Simulation summary

the study of doping limits (r²SCAN+rVV10, against HSE06's band edges) run on tetragonal ordered BeTe0.5Se0.5 (I-42d) finished: upper limit of the Fermi level under n-type doping, measured down from the CBM = 0.51 eV, p-type doping limit above the VBM = -0.69 eV, higher of the two doping limits, each measured into the gap from its band edge = 0.51 eV
the study of doping limits (r²SCAN, against HSE06's band edges) run on chalcopyrite magnesium germanium diarsenide finished: upper limit of the Fermi level under n-type doping, measured down from the CBM = 0.10 eV, p-type doping limit above the VBM = 0.15 eV, higher of the two doping limits, each measured into the gap from its band edge = 0.15 eV
the study of doping limits (r²SCAN, against HSE06's band edges) run on γ-lithium orthothiophosphate finished: upper limit of the Fermi level under n-type doping, measured down from the CBM = 1.251 eV, p-type doping limit above the VBM = 0.68 eV
the study of doping limits (r²SCAN, against HSE06's band edges) run on PtAsP (P213) finished: upper limit of the Fermi level under n-type doping, measured down from the CBM = -0.83 eV, p-type doping limit above the VBM = -1.15 eV, minimum of the electron and hole doping limits = -1.15 eV
the study of doping limits (r²SCAN+rVV10, against HSE06's band edges) run on TbSbTe3 (R3m) finished: upper limit of the Fermi level under n-type doping, measured down from the CBM = 0.59 eV, p-type doping limit above the VBM = -0.18 eV, higher of the two doping limits, each measured into the gap from its band edge = 0.59 eV
the study of doping limits (r²SCAN+rVV10, against HSE06's band edges) run on tetragonal Rb2CdSiTe4 (I-42m) finished: upper limit of the Fermi level under n-type doping, measured down from the CBM = 0.26 eV, p-type doping limit above the VBM = 0.13 eV, higher of the two doping limits, each measured into the gap from its band edge = 0.26 eV
the study of doping limits (r²SCAN, against HSE06's band edges) run on rhombohedral Sn4GeTe4Se (R3m) finished: upper limit of the Fermi level under n-type doping, measured down from the CBM = 0.624 eV, p-type doping limit above the VBM = -0.56 eV
the study of doping limits (r²SCAN, against HSE06's band edges) run on beta-tantalum oxide nitride finished: upper limit of the Fermi level under n-type doping, measured down from the CBM = -0.29 eV, p-type doping limit above the VBM = 2.07 eV
the study of doping limits (r²SCAN, against HSE06's band edges) run on monoclinic Cu2HgSnTeS3 (Cm) finished: upper limit of the Fermi level under n-type doping, measured down from the CBM = -0.19 eV, p-type doping limit above the VBM = 0.03 eV
the study of doping limits (r²SCAN, against HSE06's band edges) run on KMg4Al9Si9O36 (P1) finished: upper limit of the Fermi level under n-type doping, measured down from the CBM = 1.57 eV, p-type doping limit above the VBM = 2.33 eV
the study of doping limits (r²SCAN+rVV10, against HSE06's band edges) run on monoclinic nitrogen tetroxide (P2_1/c) finished: upper limit of the Fermi level under n-type doping, measured down from the CBM = 0.23 eV, p-type doping limit above the VBM = -0.15 eV, minimum of the electron and hole doping limits = -0.15 eV
the study of doping limits (r²SCAN, against HSE06's band edges) run on tetragonal indium tin telluride In2SnTe (I-42d) finished: upper limit of the Fermi level under n-type doping, measured down from the CBM = -0.529 eV, p-type doping limit above the VBM = 0.11 eV
the study of doping limits (r²SCAN, against HSE06's band edges) run on sulvanite-type copper vanadium telluride finished: upper limit of the Fermi level under n-type doping, measured down from the CBM = -0.15 eV, p-type doping limit above the VBM = -0.31 eV
the study of doping limits (r²SCAN, against HSE06's band edges) run on moissanite-6H (carborundum) finished: upper limit of the Fermi level under n-type doping, measured down from the CBM = -1.55 eV, p-type doping limit above the VBM = -0.66 eV, minimum of the electron and hole doping limits = -1.55 eV
the study of doping limits (r²SCAN+rVV10, against HSE06's band edges) run on rhombohedral bismuth(III) telluride (R-3m) finished: upper limit of the Fermi level under n-type doping, measured down from the CBM = -0.02 eV, p-type doping limit above the VBM = -0.15 eV
the study of doping limits (r²SCAN+rVV10, against HSE06's band edges) run on tetragonal ordered Ge0.5Si0.5S2 (I-4) finished: upper limit of the Fermi level under n-type doping, measured down from the CBM = 0.32 eV, p-type doping limit above the VBM = 0.12 eV, minimum of the electron and hole doping limits = 0.12 eV
the study of doping limits (r²SCAN+rVV10, against HSE06's band edges) run on CuSbTe2 (Pnma) finished: upper limit of the Fermi level under n-type doping, measured down from the CBM = 0.39 eV, p-type doping limit above the VBM = -0.30 eV
the study of doping limits (r²SCAN+rVV10, against HSE06's band edges) run on CdBeS2 (Pna21) finished: upper limit of the Fermi level under n-type doping, measured down from the CBM = 0.49 eV, p-type doping limit above the VBM = -0.23 eV
the study of doping limits (r²SCAN+rVV10, against HSE06's band edges) run on tetragonal Al2TeSe4 (I4/m) finished: upper limit of the Fermi level under n-type doping, measured down from the CBM = 0.90 eV, p-type doping limit above the VBM = 0.07 eV
the study of doping limits (r²SCAN, against HSE06's band edges) run on Cs2ZnSnTe4 (I-42m) finished: upper limit of the Fermi level under n-type doping, measured down from the CBM = 0.49 eV
the study of doping limits (r²SCAN+rVV10, against HSE06's band edges) run on chalcopyrite CuBSe2 finished: upper limit of the Fermi level under n-type doping, measured down from the CBM = 1.83 eV, p-type doping limit above the VBM = -1.02 eV
the study of doping limits (r²SCAN, against HSE06's band edges) run on tetragonal magnesium cadmium zinc telluride MgCdZn2Te4 (I-42m) finished: upper limit of the Fermi level under n-type doping, measured down from the CBM = 0.109 eV, p-type doping limit above the VBM = -0.18 eV
the study of doping limits (r²SCAN+rVV10, against HSE06's band edges) run on orthorhombic Cu2HgSiS4 (Pmn2_1) finished: upper limit of the Fermi level under n-type doping, measured down from the CBM = 0.733 eV, p-type doping limit above the VBM = 0.14 eV
the study of doping limits (r²SCAN, against HSE06's band edges) run on RaCaO2 (Pnma) finished: upper limit of the Fermi level under n-type doping, measured down from the CBM = -0.08 eV, p-type doping limit above the VBM = 0.33 eV